DFT results

HfReSi in P31m, neutral V_Hf, 27-site supercell / rSCAN / density of states within about 0.4 eV of the Fermi level 0.474 states/eV per atom
BaSr2Ca3Hg4 in Pm / DFT-PBE (remark: doubtful: it includes the strain energy of another functional's geometry) / energy of formation -0.43 eV per atom